DFT results

Compound, Space group, System, Theory, Remark, Result
W monomer on Ta(110) with a quarter of the first-layer atoms replaced by Au, -, -, transition-state theory on r²SCAN+rVV10, not checked against measurements; the added element's arrangement is assumed, "surface-diffusion hop rate per path, lowest-barrier direction, 25 °C 8.6e-14 s⁻¹; surface-diffusion hop rate per path, lowest-barrier direction, 100 °C 1.2e-08 s⁻¹; surface-diffusion hop rate per path, lowest-barrier direction, 250 °C 0.0081 s⁻¹; surface-diffusion hop rate per path, lowest-barrier direction, 400 °C 14 s⁻¹"
amorphous 1:2:1 indium-gallium-zinc oxide, -, "Ga atom (neighbours O at 1.84, 1.85 and 1.91 Å; H at 1.64 Å; nearest metal Zn at 2.71 Å; 1.64 Å from the defect) at an O vacancy holding one H (charge +1; as H on metal; the missing O was bonded to 2 In and 1 Ga; nearest metals Ga at 1.9 Å, In at 2.3 Å, In at 2.3 Å, Zn at 3.0 Å and In at 3.7 Å)", DFT-r2SCAN, "not checked against measurements; a learned potential made the glass; without the cell's charged background, about 0.2 eV higher per unit of positive charge; with the core hole its sign may differ", "initial-state contribution to the Ga 1s binding energy shift from the average over Ga atoms in the defect-free film 0.36 eV; Ga 1s binding energy shift in the initial-state approximation, relative to the same atom without the defect 0.46 eV"
rhombohedral AlLaO₃, -, "complex formed by the O vacancy and substitutional Ca on the La site (V(O)–Ca(La)), in its lowest form at each charge", DFT-HSE06, "rough, as the host's stress is far from linear; the pair may not be bound; not checked against measurements", "lowest diagonal component of the elastic dipole tensor in its principal axes, for charge state -1 and a Fermi level at the valence band edge (positive if it swells the crystal) -7.3 eV; intermediate principal value of the force dipole tensor (elastic dipole, positive for dilation of the crystal) in the -1 charge state, EF at the valence band top -2.1 eV; highest principal component of the elastic dipole tensor, P_max (charge state -1, Fermi level at the valence band maximum, positive for expansion of the host) -2.0 eV"
low-density amorphous SiO₂, -, "reaction Si-O + HCl → Si-Cl + H-O of one molecule with one Si-O bond, at one 1.64 Å bond picked for a low product, with the attacked Si bonded to 4 O, and the leaving O to 2 Si at an angle of 134° to the bond", transition-state theory on r²SCAN+rVV10, "not checked against measurements; the glass is a bond-switching model; rough, as the saddle's unstable mode wasn't resolved; no tunnelling or back reaction", "log10 of the attempt frequency in s⁻¹ at 25 °C, including the zero-point energy factor 10.2; log10 of the first-order rate constant in s⁻¹ at 400 °C for a molecule adjacent to the bond 1.5; log₁₀ of the pseudo-first-order rate constant per bond in s⁻¹, in equilibrium with gas at 1 bar and 400 °C -2.3; log10 of the attempt frequency in s⁻¹ at 400 °C, including the zero-point energy factor 10.5; log10 of the first-order rate constant in s⁻¹ at 900 °C for a molecule adjacent to the bond 5.4; log₁₀ of the pseudo-first-order rate constant per bond in s⁻¹, in equilibrium with gas at 1 bar and 900 °C 1.0"
fluorinated anatase TiO₂(101) (10.3 F nm⁻²), -, "reaction Ti* + F* + H2(g) → TiH* + HF(g) at a top Ti atom (originally bonded to 4 O and 2 F), 1.16 nm² cell", r²SCAN+rVV10, not checked against measurements; a state may be metastable, energy of reaction for ligand uptake 1.91 eV
tetragonal rutile O₂Sn, -, "diffusion of interstitial Ca, path: the lowest for long-range travel along one line, charge +2", DFT-PBEsol, not checked against measurements, "lowest principal value of the elastic dipole difference, saddle point minus orientation-averaged ground state (positive = expansive) -2.7 eV; ΔP2 (ΔP1 ≤ ΔP2 ≤ ΔP3), principal values of the saddle-point elastic dipole minus the orientation-averaged ground-state dipole, positive = expansive 0.8 eV; ΔP_max, largest principal elastic dipole of the transition state after subtracting the orientation-averaged ground-state dipole (positive for dilatation of the crystal) 0.8 eV"
reaction TiCpCl3* + SiCl3* → TiCpCl2* + SiCl4* on Si/Ti-terminated Ti5Si3(0001), -, -, harmonic transition-state theory on RPBE//rev-vdW-DF2, "the program warned about an electronic state; an adsorbate's ring lies on the surface, and has nearly left its metal; close to its periodic image, so may depend on the cell's size; only an estimate, as no saddle converged", log10 of the backward rate constant in site⁻¹ s⁻¹ at 300 °C and unit coverages -3.6
tetragonal O₃SrTi, #140, "complex formed by the O vacancy and substitutional Al on the Ti site (V(O)–Al(Ti)), charge +2, spin 1/2, on the O site with 4 Sr and 2 Ti at a mean 2.49 Å, about C1 symmetry, nucleus: Ti with 6 O at 1.83 to 2.28 Å, 2.28 Å from the atom with the most spin, mean of 2 alike", DFT-HSE06, some of the distortion may be the host's own, A_iso(⁴⁷Ti) 0.77 MHz; A_dip(⁴⁷Ti) (A∥ = A_iso + 2A_dip) -0.29 MHz; nuclear quadrupole coupling constant CQ of ⁴⁷Ti 30.8 MHz; nuclear quadrupole coupling asymmetry η 0.26; spin-up minus spin-down electron count in the atom's Voronoi cell -0.005 electrons; d contribution to the site's PAW-sphere spin magnetisation -0.005 electrons
aqueous [As(C6H4O2)2(OH)2]⁻, -, "octahedral, singlet, ligand bound by 4 phenolic O; ligand, in any protonation state: catecholate", ωB97M-V/SMD//B3LYP-D4 with no outer waters, -, lowest Wiberg bond order from As to the ligand's phenolic O 0.53; highest Wiberg bond order from As to the ligand's phenolic O 0.56; arsenic–hydroxo Wiberg bond order (WBO) 0.67
the aqueous cleavage of the Si-O bond of Si(OH)3-OSiH3 (a cluster model of SiO2) by H3PO4, -, "6 further explicit waters, etchant at 1 mol/L, associative path", PBE0-D3(BJ)/SMD//B3LYP-D4, this method missed its lab check; the change with temperature is unreliable, common logarithm of the transition-state theory (TST) rate per bond per second in 1 molar etchant at 80 °C 0.6; common logarithm of the transition-state theory (TST) rate per bond per second in 1 molar etchant at 160 °C 1.1
hydroxylated β-Ga₂O₃(010) with 5.8 terminal and 5.8 bridging OH/nm², -, "reaction O-In(NMe2)2* + H2O → O-In(NMe2)(OH)* + HNMe2 (co-reactant's ligand exchange; following O-H* + In(NMe2)3 → O-In(NMe2)2* + HNMe2; the grafted In is bonded to one O and two OH of the surface), 1.37 nm² cell", rev-vdW-DF2//r²SCAN+rVV10, "r2SCAN+rVV10 missed its lab check on barriers; a barrierless path may exist; a higher saddle may lie on the way; other bonds change too; the path ends above the lowest product, and the step's own rise may be far lower; the saddle covers only a later part of the step", "overall activation energy, largest rise from any state to a later one, with desorption included 1.06 eV"
Mo diffusion along the Σ3 (112)[1-10] symmetric tilt grain boundary in fcc Rh, -, -, DFT-r2SCAN, this method missed its lab check, "activation energy Q for diffusion parallel to [11̄0], incl. any defect formation 2.69 eV; activation energy Q for diffusion parallel to [111̄], incl. any defect formation 2.82 eV; activation energy in the easiest direction minus the bulk value -1.24 eV; Ea,gb(min) − Ea,bulk + ΔE_seg -1.30 eV"
amorphous In-Ga-Zn oxide (In:Ga:Zn = 2:3:1), -, "Zn atom (bonded to 5 O at 1.97 to 2.19 Å), defect-free, quenched sample 6", DFT-r2SCAN, such values missed their lab check; a learned potential made the glass, QCC C_Q for Zn-67 14.5 MHz; asymmetry parameter of the nuclear quadrupole interaction 0.65
As₂Se₃, #12, "substitutional Ca on the As site (Ca(As)), on the 4i site with 6 Se neighbours at a mean 2.68 Å", DFT-HSE06, -, "d_min(Ca–Se), q = -1 2.85 Å; Ca dopant offset from the lattice site at q = -1 0.20 Å"
trigonal FOY, -, substitutional Nb on the Y site (Nb(Y)), DFT-r2SCAN, this charge state isn't settled, niobium Bader net charge at a total defect charge of -2 1.15 e; niobium Bader net charge at a total defect charge of -3 0.91 e
"hydroxylated wurtzite ZnO(0001), with 5.6 bridging OH per nm²", -, "reaction O-Sn(iPr)(NMe2)2* + H2O → O-Sn(iPr)(NMe2)(OH)* + HNMe2 (co-reactant's ligand exchange; following O-H* + Sn(iPr)(NMe2)3 → O-Sn(iPr)(NMe2)2* + HNMe2; the grafted Sn is bonded to one O and one OH of the surface), 1.08 nm² cell", transition-state theory on RPBE//r²SCAN+rVV10, r2SCAN+rVV10 missed its lab check on barriers; a higher saddle may lie on the way; a lower path may exist; the barrier may be largely the molecule's release from another site; the polar slab has an unscreened field, log10 of the rate in s⁻¹ per unoccupied site for gas-phase reactant at 1 Torr crossing the barrier at 200 °C 0.7; log10 of the rate in s⁻¹ per unoccupied site for gas-phase reactant at 1 Torr crossing the barrier at 300 °C 0.9; log10 of the rate in s⁻¹ per unoccupied site for gas-phase reactant at 1 Torr crossing the barrier at 400 °C 1.1; log10 of the rate constant in s⁻¹ from the adsorbed state at 100 °C 5.6; log10 of the rate constant in s⁻¹ from the adsorbed state at 200 °C 7.3; log10 of the rate constant in s⁻¹ from the adsorbed state at 300 °C 8.4
adsorbed CHNH₂ → adsorbed CNH₂ + adsorbed H on θ-CuAl₂(101) with Al/Cu termination, -, -, RPBE//rev-vdW-DF2, not checked against measurements, reaction energy for separately adsorbed reactants and products 0.68 eV
amorphous ternary oxide containing gallium and zinc in a mole ratio of 5 to 1, -, "Ga atom (bonded to 4 O; 3.10 Å from the defect) at an O vacancy holding one H (charge +1; as H on metal; the missing O was bonded to 3 Ga; nearest metals Ga at 1.8 Å, Ga at 2.1 Å, Ga at 2.9 Å, Ga at 3.1 Å and Ga at 3.7 Å)", DFT-r2SCAN, such values missed their lab check; a learned potential made the glass; includes a lasting rearrangement of the glass, NQCC C_Q for Ga-71 14.3 MHz; asymmetry parameter of the nuclear quadrupole interaction 0.56
hexagonal wurtzite Al₀.₆₇Sc₀.₃₃N(0001) slab between the Ti-terminated (111) surfaces of two TiN electrodes shorted together, -, "8 cation planes thick, ordered alloy with zigzag chains of the rarer cation, rock-salt TiN strained to fit the film, abrupt single-domain model, with Ta in place of the metal of the electrode's first plane at its top interface, polarized toward the top interface", RPBE on r²SCAN+rVV10 geometries, not checked against measurements; the electrode is strained by up to 5.6%, shift in the top-interface electron SBH from the unmodified interface's -0.19 eV
"chlorinated α-Al₂O₃(0001) (5.1 nm⁻² terminal Cl, 5.1 nm⁻² bridging OH)", -, "reaction O-H* + Si2Cl6 → O-Si(SiCl3)Cl2* + HCl (first ligand exchange; SiCl3 = trichlorosilyl), 1.37 nm² cell", rev-vdW-DF2//r²SCAN+rVV10, r2SCAN+rVV10 missed its lab check on barriers, "energy barrier relative to the adsorbed reactants 2.78 eV; ETS relative to the separated reactants 2.50 eV; Ea,rev (from adsorbed products) 0.67 eV; overall activation energy (maximum energy increase from any state to any later state, including desorption) 2.78 eV"
hydroxylated m-ZrO₂(1̄11) at a bridging OH coverage of 4.5 nm⁻², -, "N atom (in C9H17N2Zr; bonded to 2 C and Zr, and to Zr of the surface; one of 2 alike) of the adsorbed product of the step O-H* + ZrCp(NMe2)3 → O-Zr(C5H5)(NMe2)2* + HNMe2, coverage 0.75 per nm²", PBEsol ΔSCF on r²SCAN+rVV10 geometries, not checked against measurements; the product may have lower forms, "ΔBE N 1s vs. isolated ZrCp(NMe2)3 molecule (N bonded to 2 C and Zr, 3-atom average) -0.19 eV"
inward diffusion of O at the Ru/Si-terminated CsCl-type RuSi(110) surface, -, "the most weakly bound atom of an adsorbed layer of 9.6 O atoms/nm² (7 per cell), with the others left on the surface, from its most stable site on the surface to that up to 2.15 Å deep", BEEF-vdW on rescaled rev-vdW-DF2 geometries, "not checked against measurements; the layer reconstructs the surface, and other reconstructions may be lower; metastable, as a structure with another adatom moved lies lower; a whole plane shifted sideways, so it may depend on the slab's size; the saddle leads to a state with another adatom moved; not the effective barrier, as the route passes a lower minimum that would trap the atom", "transition-state energy relative to the initial state, excluding zero-point energy 0.90 eV"
"Pd_Co in CoSi(100) (Co/Si-terminated, site depth 0.9 Å)", -, -, RPBE on rescaled rev-vdW-DF2 geometries, the same calculation in rev-vdW-DF2 missed its lab check on pure metals, segregation energy relative to the equivalent site 4.3 Å below the surface (negative if this site is favored) -0.62 eV
"transition state 2 of the In(OH)₂(H₂O)-AsH₂ + OH⁻ reaction in aqueous solution (In–As scission, cluster model of InAs)", -, "4 further explicit waters, etchant at 1 mol/L, hydrolysis; at this point: H transfer", ωB97M-V/SMD//B3LYP-D4, -, In–As(leaving group) Wiberg bond index 0.05; intrinsic atomic orbital partial charge on the central indium atom 1.55 e; IAO-derived partial atomic charge on the As being displaced -0.37 e